Calculated properties

Crystal & Space group & System & Functional & Remark & Result \\
\hline
TiPtPdAu & I-4m2 & (100) face, 5.9 Å film & mBEEF & - & electron work function 4.77 eV \\
FeCoPt & I4mm & (100) face, 5.3 Å film & DFT-r2SCAN & doubtful: it includes the strain energy of another functional's geometry & specific surface energy 1.84 J/m^2 \\
Cs$_{2}$ZnCl$_{5}$ & P4/mmm & - & TM & - & DOS near E$_{F}$ (about ±0.4 eV) 1.195 states/eV per atom \\
Sc4AgCu2Ga & R-3m & (10-10) surface, 6.7 Å film & DFT-HSE06 & - & electron work function 3.32 eV \\
Y$_{2}$RhSn & P2$_{1}$/m & (010) face, 7.7 Å film & DFT-r2SCAN & - & avg. NN distance r$_{NN}$ 2.705 Å; film thickness (nucleus to nucleus) 5.788 Å; minimum interatomic distance 2.646 Å \\
Mg$_{2}$La & P6$_{3}$/mmc & neutral La$_{\mathrm{Mg}}$ (site 2 of 2), 36-atom cell, La-rich & rSCAN & doubtful: it includes the strain energy of another functional's geometry & energy of formation 0.31 eV \\
Ca$_{3}$Al$_{2}$Ge$_{4}$ & C2/m & - & PET-OMat-S (machine-learned potential) & - & incompressibility 48 GPa \\
HgGeS & - & (11-20) slab, about 9 Å thick, with Pb for the outermost Ge & DFT-PBEsol & - & IP 4.17 eV \\